ZrCo4Ni (F-43m, no. 216) by DFT-r2SCAN => plasma frequency 3.48 eV, v_F,rms 2.21 ×10⁵ m/s, resistivity–mean free path product (ρλ) 12.9 ×10⁻¹⁶ Ω m², current spin polarization 58 %
Ca3PtSn3Bi2 (P-62m, no. 189) by r2SCAN+rVV10 => Bader volume averaged over Ca sites 15.3 Å^3, Bader volume averaged over Pt sites 27.1 Å^3, Bader volume averaged over Sn sites 29.6 Å^3, Bader volume averaged over Bi sites 42.6 Å^3
Sr4CaSe5 (I4/mmm) by r2SCAN+rVV10 => Pugh's ductility index (B/G) 1.50, longitudinal sound velocity 4.52 km/s, transverse sound velocity 2.68 km/s, Debye-averaged speed of sound 2.97 km/s, Debye temp. 286 K, minimum lattice contribution to the thermal conductivity 0.58 W m⁻¹ K⁻¹
Co6IrPt (P-6m2, no. 187) by DFT-r2SCAN => magnetisation μ_0M 1.53 T, spin polarisation at the Fermi level -62 %
Cs2La2HfS6 (C2/m, no. 12) by r2SCAN+rVV10 => effective hole mass parallel to b 1.6 mₑ, m_h* (6° from a) 1.7 mₑ, m_h at 6° to the (001) plane normal 11 mₑ
NaFeCmWO6 (P2_1, no. 4) by r2SCAN+U => iron 3d occupation number per atom 6.1, mean energy of the filled iron 3d states measured from the valence band edge -3.48 eV, Cm 6d PDOS per atom integrated over occupied states 1.2, ε_6d − E_VBM (Cm, occupied states) -4.52 eV, Cm 5f PDOS per atom integrated over occupied states 7.1, ε_5f − E_VBM (Cm, occupied states) -1.83 eV
YRuF6 (R-3, no. 148) by DFT-r2SCAN => energy separation between the spin-up and spin-down valence band maxima 0.43 eV, E_CBM(opposite spin) − E_CBM 1.40 eV
V3O5F (Pc, no. 7) by r2SCAN+U => stiffness matrix element C46 2.3 GPa